DFT results

* Ta2CN (P-6m2), O substituting for N (site 2 of 2), 8.33% O: DFT-r2SCAN a-axis lattice constant 2.989 Å, unit-cell parameter c 23.01 Å, doped-site bond distance d_avg, averaged over the 6 nearest neighbours 2.282 Å, change in cell volume per atom 0.101 %
* SiTi5 (No. 65), (1 0 0) slab, film thickness 7.8 Å: r²SCAN+rVV10 surface energy σ 2.0 J m-2
* GeSiSn2 (No. 12): DFT-PBEsol V/N 28 Å³/atom
* Sn5Te6 (C2/m), In substituting for Sn (site 1 of 3), 1 in 15: DFT-HSE06 electronic density of states near the Fermi level (within about 0.4 eV) 0.412 states/eV per atom